Computed values

According to harmonic transition-state theory on RPBE//rev-vdW-DF2, the reaction cyclo[CH(SiCl)CHCHCHCH]* → cyclo[CH(Si)CHCHCHCH]* + Cl* on Si-terminated hexagonal MoSi2(10-11) has a log10 of the forward rate constant in s⁻¹ (200 °C) of 9.1, a log10 of the forward rate constant in s⁻¹ (300 °C) of 9.7, a log10 of the forward rate constant in s⁻¹ (400 °C) of 10.1 and a log10 of the backward rate constant in s⁻¹ (300 °C, per site at unit coverages) of 7.0. At the harmonic transition-state theory on optB88-vdW//rev-vdW-DF2 level, the reaction Mo(CH2CHCH2)Cp(CO)2* → Mo(cyclo[CCHCHCHCH])(CH2CHCH2)(CO)2* + H* on Mo(110) precovered with 4.6 H per nm² (lateral cell area: 1.75 nm²) (remark: the same calculation in rev-vdW-DF2 missed its lab check on clean surfaces' barriers; a bond is so stretched that an adsorbate may be little more than its pieces; an adsorbed state may be short-lived; the barrier may be far too high, as the path may not begin at the reactant's lowest pose; may be too fast, as any rise to the separated fragments isn't counted) shows a log10 of the forward rate constant in s⁻¹ (200 °C) of 1.6, a log10 of the forward rate constant in s⁻¹ (300 °C) of 3.5 and a log10 of the forward rate constant in s⁻¹ (400 °C) of 4.8. At the harmonic transition-state theory on optB88-vdW//rev-vdW-DF2 level, the reaction IrCl(CO)3* + BH2* → Ir(CO)3* + BH2Cl* on Ir(111) (remark: the same calculation in rev-vdW-DF2 missed its lab check on barriers; only an estimate, as no saddle converged; further bonds break past the saddle) shows a log10 of the forward rate constant in s⁻¹ (200 °C, per site at unit coverages) of 7.0, a log10 of the forward rate constant in s⁻¹ (300 °C, per site at unit coverages) of 7.9, a log10 of the forward rate constant in s⁻¹ (400 °C, per site at unit coverages) of 8.6 and a log10 of the backward rate constant in s⁻¹ (300 °C, per site at unit coverages) of 7.0. According to harmonic transition-state theory on rev-vdW-DF2, the reaction Sc(acac)* → Sc(CH3C(O)CHC(CH2)O)* + H* on Al/Sc-terminated Al3Sc(111) (acac: acetylacetonate) (remark: this method missed its lab check on barriers) has a log10 of the forward rate constant in s⁻¹ (200 °C) of 5.6, a log10 of the forward rate constant in s⁻¹ (300 °C) of 6.8, a log10 of the forward rate constant in s⁻¹ (400 °C) of 7.6 and a log10 of the backward rate constant in s⁻¹ (300 °C, per site at unit coverages) of 5.6. At the harmonic transition-state theory on optB88-vdW//rev-vdW-DF2 level, the reaction Rh(acac)(cod)* → Rh(acac)* + cod* on Rh(111) precovered with 10.2 Si per nm² (1.57 nm² cell, acac: acetylacetonate, cod: 1,5-cyclooctadiene) (remark: the same calculation in rev-vdW-DF2 missed its lab check on clean surfaces' barriers; a bond is so stretched that an adsorbate may be little more than its pieces; an adsorbed state may be short-lived; the barrier may be far too high, as the path may not begin at the reactant's lowest pose; the surface itself rearranges; only an estimate, as no saddle converged; may be too fast, as any rise to the separated fragments isn't counted) shows a log10 of the forward rate constant in s⁻¹ (200 °C) of -3.5, a log10 of the forward rate constant in s⁻¹ (300 °C) of -0.5 and a log10 of the forward rate constant in s⁻¹ (400 °C) of 1.7. According to harmonic transition-state theory on rev-vdW-DF2, CH₃CH₂CH₂* dissociation to CH₃CH₂CH* + H* at the (101̄5) surface of ruthenium (remark: this method missed its lab check on barriers) has a log10 of the forward rate constant in s⁻¹ (200 °C) of 8.5, a log10 of the forward rate constant in s⁻¹ (300 °C) of 9.3, a log10 of the forward rate constant in s⁻¹ (400 °C) of 9.9 and a log10 of the backward rate constant in s⁻¹ (300 °C, per site at unit coverages) of 6.8. According to harmonic transition-state theory on RPBE//rev-vdW-DF2, the reaction SiCl2F2* → SiClF2* + Cl* on Si-terminated PtSi(011) (axes b < a < c) (remark: the reactant is unbound in this method, so this means little) has a log10 of the forward rate constant in s⁻¹ (200 °C) of 4.9, a log10 of the forward rate constant in s⁻¹ (300 °C) of 6.2 and a log10 of the forward rate constant in s⁻¹ (400 °C) of 7.1. According to harmonic transition-state theory on RPBE//rev-vdW-DF2, splitting of chemisorbed COOH into adsorbed CO₂ and a hydrogen adatom on Si-terminated C54-type TiSi₂(111) has a log10 of the forward rate constant in s⁻¹ (200 °C) of 5.2, a log10 of the forward rate constant in s⁻¹ (300 °C) of 6.6, a log10 of the forward rate constant in s⁻¹ (400 °C) of 7.6 and a log10 of the backward rate constant in s⁻¹ (300 °C, per site at unit coverages) of -2.4. At the harmonic transition-state theory on r2SCAN+rVV10//rev-vdW-DF2 level, dissociation of H from adsorbed BHOC(CF₃)(CHC(CF₃)(O)), leaving BOC(CF₃)(CHC(CF₃)(O))* with H* also adsorbed, at Cu(111) (remark: the same calculation in rev-vdW-DF2 missed its lab check on barriers) shows a log10 of the forward rate constant in s⁻¹ (200 °C) of 6.2, a log10 of the forward rate constant in s⁻¹ (300 °C) of 7.6, a log10 of the forward rate constant in s⁻¹ (400 °C) of 8.6 and a log10 of the backward rate constant in s⁻¹ (300 °C, per site at unit coverages) of 9.6. According to harmonic transition-state theory on rev-vdW-DF2, the reaction Mo((CH3)3CN)* → MoN* + CH3C(CH3)CH3* on Mo/N-terminated β-Mo2N(001) (remark: this method missed its lab check on barriers; the program warned about an electronic state; the barrier may be too low, as DFT didn't follow the whole path) has a log10 of the forward rate constant in s⁻¹ (200 °C) of -2.6, a log10 of the forward rate constant in s⁻¹ (300 °C) of 0.2 and a log10 of the forward rate constant in s⁻¹ (400 °C) of 2.2. At the harmonic transition-state theory on r2SCAN+rVV10//rev-vdW-DF2 level, the reaction CH₃N(C)CH₂CHCH₂* + O* → CH₃N(C)CH₂CCH₂* + OH* on the Ni(111) surface (remark: the same calculation in rev-vdW-DF2 missed its lab check on barriers) shows a log10 of the forward rate constant in s⁻¹ (200 °C, per site at unit coverages) of 1.5, a log10 of the forward rate constant in s⁻¹ (300 °C, per site at unit coverages) of 3.6, a log10 of the forward rate constant in s⁻¹ (400 °C, per site at unit coverages) of 5.0 and a log10 of the backward rate constant in s⁻¹ (300 °C, per site at unit coverages) of 3.9. At the harmonic transition-state theory on rev-vdW-DF2 level, SiH₂Cl* dissociation to SiHCl* + H* over the Ru/Si-terminated CsCl-type RuSi(110) slab (remark: this method missed its lab check on barriers) shows a log10 of the forward rate constant in s⁻¹ (200 °C) of 8.7, a log10 of the forward rate constant in s⁻¹ (300 °C) of 9.6, a log10 of the forward rate constant in s⁻¹ (400 °C) of 10.2 and a log10 of the backward rate constant in s⁻¹ (300 °C, per site at unit coverages) of 10.7. At the harmonic transition-state theory on r2SCAN+rVV10//rev-vdW-DF2 level, the reaction Al(CH3)2(Cp)* → Al(CH3)(Cp)* + CH3* on Al/Ni-terminated NiAl(110) (remark: the same calculation in rev-vdW-DF2 missed its lab check on barriers) shows a log10 of the forward rate constant in s⁻¹ (200 °C) of 6.4, a log10 of the forward rate constant in s⁻¹ (300 °C) of 7.6, a log10 of the forward rate constant in s⁻¹ (400 °C) of 8.5, a log10 of the backward rate constant in s⁻¹ (300 °C, per site at unit coverages) of 9.1 and a log10 of the reaction probability per collision from the gas (300 °C) of 0.0.